(110) Zr₂NbBi surface [P4/mmm, No. 123], thickness t = 10.4 Å by r²SCAN -> density of states within about 0.2 eV of the Fermi level 0.792 states/eV per atom
(100) CaBi₂F₈ surface [I4/mmm, No. 139], thickness t = 8.4 Å by HSE -> electron affinity 3.36 eV